When LaTaN2O in No. 42 is calculated with HSE06 hybrid DFT, the lattice constant a is 7.875 Å, the lattice constant b is 8.198 Å, the lattice constant c is 8.131 Å, the density is 9.208 g/cm³ and the mean distance to the nearest neighbour is 2.093 Å.
We ran DFT (PBEsol) on Sr8RuIr3 in No. 221 and found that its lattice constant a is 7.130 Å, its density is 6.317 g/cm³ and its mean distance to the nearest neighbour is 3.086 Å.
We ran r2SCAN meta-GGA on MgHfN2 in R-3m and found that its lattice constant a is 3.173 Å, its lattice constant c is 15.31 Å, its density is 8.616 g/cm³, its mean distance to the nearest neighbour is 2.213 Å and its shortest distance from Mg to another atom is 2.272 Å.
We ran r2SCAN meta-GGA on Rb2H2Te in No. 15 and found that its lattice constant a is 10.60 Å, its lattice constant b is 6.006 Å, its lattice constant c is 10.47 Å, its density is 3.201 g/cm³, its mean distance to the nearest neighbour is 2.425 Å and its β of the conventional cell is 110.7 °.
We ran HSE06 hybrid DFT on MgSO4 in No. 82 (-0.5% axial strain in the [001] direction) and found that its lattice constant a is 5.264 Å, its lattice constant c is 7.616 Å, its density is 1.894 g/cm³, its mean distance to the nearest neighbour is 1.536 Å, its shortest distance from O to its first shell of neighbours is 1.458 Å and its longest distance from O to its first shell of neighbours is 1.458 Å. In the lab, unstrained MgSO4 (orthorhombic) shows a density of 2.93 g/cm³ (observed density).
We ran HSE06+D3 on MgGeO3 in No. 11 (+3.6% equibiaxial strain in (001)) and found that its lattice constant a is 5.719 Å, its lattice constant b is 3.081 Å, its lattice constant c is 7.284 Å, its density is 3.821 g/cm³, its mean distance to the nearest neighbour is 1.806 Å and its shortest distance from O to its first shell of neighbours is 1.731 Å. When unstrained MgGeO3 (ilmenite, R-3) is measured, the density is 4.97 g/cm³.
When SrCaHf2N4 in No. 99 (+1.6% equibiaxial strain in (001)) is calculated with r2SCAN meta-GGA, the lattice constant a is 4.049 Å, the lattice constant c is 8.041 Å, the density is 6.811 g/cm³, the mean distance to the nearest neighbour is 2.129 Å, the shortest distance from Hf to its first shell of neighbours is 1.979 Å and the longest distance from Hf to its first shell of neighbours is 2.166 Å.
We ran r2SCAN meta-GGA on LiLuZn in No. 189 and found that its lattice constant a is 6.764 Å, its lattice constant c is 4.528 Å, its density is 6.865 g/cm³, its mean distance to the nearest neighbour is 2.745 Å and its mean distance from Zn to its 3 nearest neighbours is 2.690 Å.